Simulation summary

| crystal | space group | system | method | result | experiment |
|---|---|---|---|---|---|
| 4H-silicon carbide | P6_3mc, #186 | biaxially strained by -1% in the (10-10) plane | PET-MAD-S 1.6 (machine-learned potential) | κ_l,avg (300 K) 438.5 W m-1 K-1; κ_L (⊥ c, 300 K) 469.1 W m-1 K-1; lattice thermal conductivity κ_L along c at 300 K 377.2 W m-1 K-1; average lattice thermal conductivity of the isotopically pure crystal at 300 K 484.8 W m-1 K-1 | SiC (4H, P63mc): thermal conductivity 4.8 W/(cm K) (single crystal, 5e+15 carriers per cm³, in the basal plane, 298 K, n-type, steady-state temperature difference); unstrained SiC (4H, P63mc): thermal conductivity 4.9 W/(cm K) (300 K), thermal conductivity 345 W/(m K) (single crystal, along c, 300 K, semi-insulating) |
| Sr2HFCl2 | P-4m2, #115 | - | PBEsol | formation energy per atom -2.48 eV atom⁻¹ | - |
| MgGa2SiN4 | I-42m | - | PET-OMAD-S (machine-learned potential) | B_0 179 GPa | - |
| Zr2PbAsTe2 | P-4m2, #115 | - | r²SCAN+rVV10+SOC | near-Fermi-level density of states (DOS, window half-width ≈ 0.2 eV) 0.352 states/eV per atom | - |
| CsLaTeSe | R3m, #160 | - | r2SCAN | electron band mass 0.70 m_0 | - |
| ordered Ta0.2Nb0.8 | R-3m, #166 | - | HSE06 | lowest q = 0 optical phonon frequency ν_opt (minus sign if imaginary) 113.7 cm-1 | - |
| InGa3PBi3 | P3m1 | - | PET-OMAD-S (machine-learned potential) | VRH shear modulus G 15.20 GPa; Young's modulus E in the Hill approximation 40.70 GPa; C11 57.54 GPa; C12 35.50 GPa; C13 26.59 GPa; C33 88.38 GPa | - |
| HfCuGa | P-6m2, #187 | - | HSE06 | B_0 132 GPa | - |